Relaxed structures from a DFT study of N on Si's site at the perfect screw dislocation in SiC (F-43m)

They can include metastable forms and reference structures, such as a clean host or a free molecule. Learned potentials proposed many of the starting structures, and made any amorphous part.

The defect in the dipole's cell (C288NSi287, charge +1), relaxed in r2SCAN:
576
Lattice="16.3671 -15.1168 1.5399 15.8743 15.1168 -1.5401 0 0 12.3218" pbc="T T T"
Si 23.155 7.874 -0.762
C 10.634 7.198 -0.578
C 21.36 7.279 -0.607
Si 10.639 5.309 -0.521
Si 12.418 7.836 -0.471
Si 19.55 10.426 -0.471
C 14.235 4.71 -0.381
C 19.581 4.767 -0.448
Si 16.009 5.361 -0.38
C 15.998 7.247 -0.416
Si 17.778 7.895 -0.45
C 12.41 9.723 -0.447
C 17.768 9.782 -0.408
Si 14.188 10.37 -0.374
Si 14.265 2.825 -0.266
C 14.164 12.256 -0.265
Si 15.93 12.912 -0.232
Si 12.627 0.281 -0.027
Si 17.892 0.345 -0.002
Si 31.318 0.307 0.007
C 15.866 14.797 -0.038
C 10.932 -0.39 0.056
Si 25.936 0.285 0.091
Si 4.419 0.365 0.066
C 21.601 -0.387 0.218
C 19.765 -2.839 0.346
Si 10.883 -2.279 0.3
C 4.37 2.245 0.297
Si 27.674 2.794 0.318
C 25.879 2.151 0.418
C 9.132 -2.989 0.523
Si 21.539 -2.26 0.454
Si 6.145 2.862 0.506
Si 9.097 -4.816 0.596
C 6.14 4.748 0.586
C 23.394 -5.353 0.677
N 23.037 -0.133 0.702
Si 24.066 5.333 0.658
C 24.064 7.225 0.721
C 7.286 -5.36 0.831
Si 22.301 2.824 0.844
Si 7.935 5.332 0.819
C 7.939 7.222 0.775
Si 25.18 -4.748 0.894
C 22.27 4.73 0.866
Si 9.733 7.824 0.922
C 25.167 -2.809 0.964
Si 20.463 7.909 0.969
C 20.459 9.798 1.023
Si 5.423 -2.137 1.138
C 8.276 -0.462 1.125
C 9.807 2.144 1.079
C 11.55 4.686 1.065
Si 13.329 5.329 1.132
Si 18.683 5.389 1.098
C 13.318 7.217 1.088
C 18.678 7.274 1.073
Si 15.097 7.864 1.124
Si 11.516 10.342 1.083
C 3.649 -2.799 1.193
Si 26.963 -2.24 1.211
C 20.505 2.215 1.19
Si 11.577 2.797 1.182
C 16.908 4.74 1.171
C 15.085 9.75 1.158
Si 16.862 10.4 1.159
C 15.169 2.196 1.316
Si 16.93 2.854 1.286
C 16.833 12.286 1.274
C 26.907 -0.364 1.521
Si 1.745 0.338 1.542
Si 9.953 0.266 1.468
Si 15.238 0.311 1.531
Si 20.495 0.348 1.541
C 5.318 -0.258 1.573
C 13.486 -0.349 1.571
C 18.777 -0.313 1.581
Si 28.677 0.29 1.561
C 15.395 -12.924 1.741
Si 17.167 -12.271 1.767
C 17.085 -2.841 1.788
Si 13.525 -2.235 1.757
Si 18.847 -2.199 1.816
C 28.599 2.171 1.801
Si 3.47 2.869 1.839
C 17.147 -10.385 1.876
Si 13.571 -9.792 1.91
Si 18.924 -9.743 1.942
Si 15.342 -7.26 1.92
C 15.334 -5.373 1.888
Si 17.107 -4.729 1.893
C 11.761 -2.887 1.856
C 11.788 -10.435 1.971
C 13.564 -7.905 1.951
C 18.919 -7.856 1.972
C 20.701 -5.337 2.031
Si 11.766 -4.772 1.957
Si 8.184 -2.249 2.009
Si 9.984 -7.286 2.11
Si 20.702 -7.227 2.073
C 9.986 -5.407 2.116
C 22.505 -2.842 2.091
Si 6.998 0.441 2.107
C 7.053 2.304 2.099
Si 24.985 2.81 2.067
C 24.977 4.695 2.143
Si 22.494 -4.736 2.172
Si 23.158 7.875 2.312
Si 6.378 -4.695 2.435
C 23.183 2.258 2.403
C 8.857 4.693 2.432
Si 21.373 5.373 2.447
C 26.101 -5.408 2.453
C 6.387 -2.794 2.534
Si 23.077 0.43 2.51
Si 8.86 2.801 2.498
C 10.634 7.202 2.508
C 21.367 7.262 2.464
Si 24.308 -2.287 2.561
C 19.588 4.754 2.622
Si 10.643 5.312 2.561
Si 12.417 7.835 2.612
Si 17.774 7.892 2.63
C 12.409 9.722 2.638
Si 19.547 10.42 2.609
C 27.875 -2.889 2.731
Si 19.599 2.875 2.728
C 14.23 4.706 2.7
Si 16.005 5.358 2.701
C 15.995 7.245 2.665
C 17.764 9.778 2.673
Si 14.187 10.37 2.709
Si 2.727 -2.175 2.799
Si 29.643 -2.233 2.837
C 12.484 2.163 2.789
C 17.839 2.221 2.846
Si 14.256 2.818 2.817
C 14.165 12.256 2.821
Si 15.931 12.914 2.854
C 2.627 -0.293 3.05
C 29.605 -0.348 3.04
C 10.74 -0.375 3.141
C 16.147 -0.323 3.105
C 21.46 -0.265 3.118
Si 12.543 0.281 3.058
Si 17.888 0.34 3.077
Si 26.1 0.275 3.145
Si 31.353 0.31 3.08
Si 4.364 0.357 3.137
C 15.875 14.799 3.052
C 18.069 -12.894 3.285
Si 14.5 -12.295 3.316
C 14.425 -2.865 3.314
Si 16.186 -2.211 3.292
C 14.475 -10.409 3.426
Si 16.251 -9.763 3.425
Si 14.439 -4.751 3.42
C 19.774 -2.812 3.416
Si 10.839 -2.251 3.38
C 24.415 -0.477 3.393
C 4.369 2.247 3.378
Si 27.704 2.805 3.403
C 19.823 -10.364 3.489
C 16.242 -7.875 3.462
Si 12.669 -7.283 3.509
Si 18.021 -7.234 3.495
C 12.667 -5.399 3.484
C 18.014 -5.344 3.459
Si 19.793 -4.71 3.525
Si 21.547 -2.175 3.491
C 25.927 2.15 3.497
Si 10.892 -9.803 3.555
Si 21.604 -9.738 3.632
C 10.888 -7.923 3.607
C 21.604 -7.856 3.645
C 9.049 -2.819 3.599
Si 6.134 2.917 3.597
Si 9.066 -4.743 3.673
C 6.136 4.777 3.674
Si 24.067 5.347 3.745
Si 23.397 -7.266 3.806
C 23.404 -5.383 3.762
C 24.064 7.23 3.799
C 7.28 -5.348 3.911
Si 7.939 5.336 3.903
C 7.941 7.222 3.86
Si 25.216 -4.837 3.979
C 25.25 -3.004 4.038
Si 22.262 2.885 3.999
C 22.272 4.75 3.96
Si 9.736 7.817 4.021
Si 20.461 7.898 4.043
C 18.677 7.266 4.149
C 20.454 9.786 4.101
Si 5.422 -2.159 4.218
C 9.788 2.116 4.183
C 11.544 4.677 4.15
C 16.91 4.736 4.248
Si 13.326 5.325 4.215
Si 18.684 5.382 4.174
C 13.315 7.215 4.172
Si 15.095 7.863 4.206
C 15.083 9.75 4.242
Si 11.516 10.333 4.176
Si 16.861 10.401 4.241
C 3.646 -2.81 4.273
Si 27.004 -2.287 4.287
C 20.498 2.257 4.286
Si 11.567 2.782 4.272
C 15.17 2.194 4.392
Si 16.932 2.851 4.364
C 16.832 12.288 4.358
C 13.486 -0.352 4.62
C 27.046 -0.396 4.555
C 5.257 -0.293 4.633
Si 1.752 0.34 4.636
Si 15.234 0.308 4.596
Si 28.749 0.28 4.631
Si 6.98 0.414 4.625
Si 20.538 0.395 4.572
C 18.809 -0.292 4.667
Si 9.909 0.241 4.727
C 15.408 -12.921 4.819
Si 17.175 -12.268 4.847
Si 13.52 -2.238 4.826
C 11.756 -2.892 4.914
C 17.095 -2.831 4.869
Si 18.862 -2.184 4.895
C 28.619 2.164 4.88
Si 3.472 2.872 4.923
C 17.151 -10.382 4.956
Si 13.578 -9.786 4.993
Si 18.927 -9.741 5.022
C 13.567 -7.9 5.034
Si 15.345 -7.256 5.002
C 15.338 -5.368 4.97
Si 11.764 -4.775 5.026
Si 17.112 -4.722 4.974
C 11.798 -10.428 5.055
C 18.921 -7.854 5.051
C 20.698 -5.338 5.106
C 22.486 -2.835 5.131
C 24.389 -0.497 5.073
Si 24.991 2.812 5.135
Si 9.983 -7.285 5.173
Si 20.702 -7.228 5.15
C 9.983 -5.406 5.165
Si 22.485 -4.734 5.231
C 7.042 2.236 5.158
C 24.972 4.696 5.22
Si 8.178 -2.301 5.266
Si 23.155 7.873 5.396
Si 6.368 -4.711 5.521
Si 24.298 -2.332 5.45
C 23.168 2.251 5.514
C 8.848 4.687 5.513
Si 21.361 5.392 5.539
C 21.363 7.269 5.545
C 26.105 -5.426 5.563
C 6.369 -2.823 5.635
C 8.27 -0.471 5.609
Si 8.839 2.793 5.578
Si 10.639 5.307 5.647
C 10.634 7.194 5.597
C 19.582 4.762 5.708
C 15.998 7.245 5.744
Si 12.416 7.833 5.698
Si 17.777 7.893 5.708
C 12.407 9.72 5.728
Si 19.549 10.427 5.686
C 27.877 -2.902 5.829
Si 23.061 0.462 5.801
Si 19.587 2.887 5.825
C 14.236 4.71 5.781
Si 16.01 5.359 5.781
C 17.767 9.781 5.752
Si 14.183 10.368 5.795
Si 2.728 -2.169 5.882
Si 29.64 -2.239 5.928
C 12.505 2.166 5.871
C 17.833 2.225 5.929
Si 14.267 2.824 5.897
C 14.156 12.254 5.912
Si 15.923 12.911 5.94
Si 26.046 0.246 6.044
C 29.611 -0.353 6.137
C 2.652 -0.286 6.142
Si 12.63 0.282 6.138
C 15.858 14.796 6.143
C 10.934 -0.39 6.219
C 16.137 -0.319 6.184
C 21.47 -0.279 6.242
Si 17.89 0.344 6.159
Si 31.351 0.308 6.172
Si 4.418 0.367 6.23
C 18.072 -12.891 6.368
Si 14.512 -12.293 6.397
C 14.419 -2.859 6.394
Si 16.185 -2.207 6.37
C 14.48 -10.408 6.507
Si 16.255 -9.761 6.506
C 16.245 -7.874 6.542
C 18.017 -5.341 6.538
Si 14.436 -4.747 6.5
C 19.785 -2.808 6.493
Si 10.883 -2.279 6.462
C 4.37 2.246 6.459
Si 27.692 2.785 6.473
C 19.825 -10.36 6.571
Si 10.891 -9.797 6.636
Si 12.666 -7.278 6.59
Si 18.023 -7.232 6.575
C 12.66 -5.391 6.564
Si 19.795 -4.706 6.603
Si 21.565 -2.186 6.574
C 25.899 2.118 6.55
Si 21.604 -9.728 6.722
C 10.881 -7.909 6.688
C 21.604 -7.845 6.728
C 9.132 -2.989 6.684
Si 6.145 2.863 6.667
C 6.141 4.751 6.747
C 23.395 -5.357 6.834
Si 9.097 -4.816 6.757
Si 24.064 5.351 6.832
Si 23.397 -7.251 6.884
C 7.937 7.227 6.937
C 24.064 7.235 6.882
C 7.285 -5.362 6.991
Si 25.188 -4.766 7.045
C 22.263 4.772 7.04
Si 7.935 5.335 6.981
C 25.18 -2.871 7.077
Si 22.237 2.913 7.12
Si 9.727 7.837 7.093
Si 20.461 7.916 7.122
C 9.808 2.145 7.241
C 11.551 4.687 7.231
C 18.678 7.275 7.23
C 20.459 9.803 7.178
Si 5.422 -2.137 7.3
C 8.276 -0.461 7.285
Si 11.578 2.797 7.345
C 16.91 4.738 7.331
Si 13.33 5.329 7.295
Si 18.682 5.391 7.259
C 13.319 7.216 7.254
Si 15.098 7.863 7.286
C 15.085 9.749 7.323
Si 11.501 10.352 7.254
Si 16.862 10.398 7.321
C 3.648 -2.799 7.354
Si 26.961 -2.256 7.353
C 20.487 2.257 7.372
C 16.83 12.284 7.439
C 15.174 2.196 7.478
Si 16.935 2.853 7.451
C 26.921 -0.381 7.587
Si 9.954 0.267 7.63
C 5.317 -0.257 7.736
C 13.496 -0.348 7.736
C 18.803 -0.29 7.745
Si 1.739 0.337 7.714
Si 15.251 0.312 7.7
Si 28.676 0.279 7.689
Si 20.529 0.392 7.695
C 15.41 -12.921 7.903
Si 17.175 -12.267 7.929
C 17.096 -2.831 7.945
Si 13.529 -2.234 7.92
C 17.152 -10.381 8.037
C 15.338 -5.369 8.048
C 11.763 -2.885 8.018
Si 18.862 -2.18 7.972
C 28.602 2.162 7.956
Si 3.47 2.87 8.002
C 11.79 -10.44 8.13
Si 13.574 -9.792 8.071
Si 18.927 -9.739 8.103
C 13.565 -7.904 8.112
C 18.921 -7.851 8.132
Si 15.345 -7.257 8.081
Si 11.767 -4.77 8.119
Si 17.113 -4.721 8.052
Si 20.702 -7.219 8.231
C 20.698 -5.329 8.187
C 22.479 -2.813 8.216
Si 8.184 -2.248 8.17
Si 24.974 2.808 8.224
Si 9.985 -7.282 8.273
C 9.988 -5.404 8.277
Si 22.483 -4.715 8.312
Si 6.999 0.442 8.268
C 7.053 2.307 8.26
C 24.974 4.698 8.297
Si 23.158 7.888 8.477
C 26.084 -5.386 8.63
Si 6.378 -4.692 8.594
Si 24.267 -2.239 8.566
C 23.152 2.319 8.597
C 8.857 4.697 8.593
Si 21.356 5.423 8.62
C 21.361 7.296 8.622
C 6.388 -2.792 8.694
Si 8.86 2.803 8.659
Si 10.642 5.319 8.724
C 10.631 7.213 8.672
C 24.389 -0.438 8.769
C 19.583 4.773 8.789
C 15.998 7.244 8.825
Si 12.416 7.841 8.774
Si 17.777 7.892 8.791
C 12.403 9.729 8.802
C 17.767 9.778 8.833
Si 19.549 10.421 8.768
C 27.836 -2.878 8.909
C 12.487 2.162 8.949
Si 19.595 2.895 8.918
C 14.232 4.705 8.861
Si 16.008 5.358 8.862
Si 14.183 10.371 8.871
Si 2.724 -2.176 8.962
Si 29.609 -2.235 9.01
C 17.842 2.23 9.015
Si 14.259 2.818 8.978
C 14.151 12.258 8.984
Si 15.921 12.911 9.015
Si 23.054 0.577 9.149
C 29.532 -0.351 9.224
C 2.624 -0.294 9.216
Si 12.546 0.282 9.219
Si 26.007 0.274 9.19
C 15.851 14.796 9.217
C 10.742 -0.373 9.302
C 16.176 -0.316 9.278
C 21.439 -0.259 9.304
Si 31.309 0.305 9.256
Si 4.362 0.357 9.301
Si 17.933 0.35 9.259
C 18.068 -12.893 9.45
Si 14.498 -12.299 9.475
C 14.435 -2.861 9.475
Si 10.841 -2.248 9.541
Si 16.2 -2.205 9.454
C 4.368 2.247 9.54
C 14.475 -10.411 9.586
Si 16.251 -9.763 9.586
C 16.243 -7.875 9.622
C 12.67 -5.397 9.644
C 18.015 -5.341 9.619
Si 14.443 -4.748 9.581
C 19.776 -2.805 9.574
Si 21.545 -2.16 9.645
C 25.911 2.142 9.634
Si 27.681 2.796 9.554
C 19.823 -10.362 9.651
Si 10.891 -9.804 9.716
Si 12.67 -7.282 9.67
Si 18.021 -7.232 9.656
Si 19.792 -4.703 9.684
Si 21.604 -9.734 9.792
C 10.889 -7.922 9.767
C 21.603 -7.851 9.804
Si 9.068 -4.737 9.834
C 9.051 -2.815 9.759
Si 6.134 2.919 9.757
C 6.136 4.78 9.834
C 23.389 -5.363 9.913
Si 24.065 5.359 9.914
Si 23.394 -7.253 9.961
C 7.938 7.233 10.017
C 24.068 7.243 9.959
C 7.282 -5.339 10.072
Si 25.177 -4.765 10.135
C 22.253 4.827 10.111
Si 7.939 5.343 10.062
C 25.159 -2.882 10.18
Si 22.26 2.973 10.201
Si 9.727 7.842 10.175
Si 20.46 7.909 10.211
C 9.788 2.118 10.342
C 11.545 4.678 10.308
Si 18.683 5.39 10.343
C 13.317 7.215 10.33
C 18.677 7.273 10.314
C 20.454 9.793 10.265
Si 11.506 10.354 10.332
C 3.648 -2.81 10.432
Si 5.424 -2.158 10.378
Si 11.568 2.783 10.431
C 16.909 4.739 10.412
Si 13.327 5.326 10.374
Si 15.098 7.863 10.365
C 15.086 9.75 10.399
Si 16.864 10.4 10.399
Si 26.926 -2.251 10.458
C 20.507 2.283 10.457
Si 16.932 2.855 10.53
C 16.835 12.287 10.513
C 15.171 2.196 10.553
C 13.49 -0.35 10.78
C 26.816 -0.373 10.762
C 5.258 -0.292 10.793
Si 1.739 0.336 10.798
Si 15.241 0.31 10.757
Si 28.618 0.279 10.813
Si 6.981 0.414 10.784
Si 20.663 0.419 10.826
C 18.88 -0.278 10.877
Si 9.908 0.243 10.887
C 15.393 -12.926 10.984
Si 17.165 -12.273 11.009
C 17.106 -2.825 11.032
Si 13.524 -2.236 10.986
C 28.582 2.162 11.044
C 17.146 -10.386 11.117
C 15.34 -5.366 11.132
Si 17.115 -4.72 11.135
C 11.759 -2.89 11.074
Si 18.879 -2.175 11.064
Si 3.468 2.869 11.084
C 11.794 -10.433 11.212
Si 13.573 -9.79 11.152
Si 18.924 -9.744 11.183
C 13.567 -7.901 11.195
C 18.917 -7.858 11.212
Si 15.345 -7.256 11.163
Si 11.767 -4.772 11.187
Si 9.987 -7.28 11.335
Si 20.699 -7.231 11.31
C 9.987 -5.402 11.325
C 20.69 -5.343 11.268
C 22.445 -2.844 11.295
C 7.043 2.237 11.318
Si 24.935 2.79 11.289
Si 22.474 -4.739 11.389
Si 8.178 -2.299 11.427
C 24.987 4.701 11.377
Si 24.197 -2.27 11.626
C 23.185 2.289 11.56
C 26.085 -5.378 11.714
Si 6.369 -4.707 11.684
Si 8.839 2.795 11.737
C 8.848 4.69 11.671
Si 21.364 5.402 11.706
C 6.37 -2.82 11.796
C 8.269 -0.469 11.771
C 27.847 -2.877 11.986
Si 2.731 -2.171 12.04
C 12.503 2.166 12.03
Si 19.592 2.885 11.985
Si 29.619 -2.233 12.086
C 17.831 2.228 12.093
C 24.126 -0.488 12.342
C 2.654 -0.288 12.297
C 16.137 -0.318 12.344
C 29.55 -0.349 12.298
C 18.065 -12.895 12.53
Si 16.185 -2.206 12.53
Si 14.487 -12.303 12.558
C 14.42 -2.858 12.554
C 14.47 -10.415 12.667
C 19.823 -10.362 12.732
Si 16.247 -9.768 12.666
C 16.24 -7.88 12.703
Si 18.017 -7.24 12.736
C 12.662 -5.39 12.725
C 18.009 -5.353 12.702
Si 14.437 -4.746 12.661
Si 10.887 -9.795 12.795
C 10.886 -7.905 12.847
Si 12.667 -7.276 12.75
Si 19.785 -4.727 12.769
Si 21.603 -9.729 12.883
C 21.604 -7.846 12.889
Si 23.398 -7.251 13.046
